First-principles data

r2SCAN+U shifted to the HSE06 gap run on CaCoF6K2 (P2/m, No. 10) finished: refractive index at long wavelengths = 1.45, electronic permittivity = 2.09, refractive index at 589 nm = 1.45, birefringence at long wavelengths = 0.006, birefringence at 589 nm = 0.007, Abbe number = 88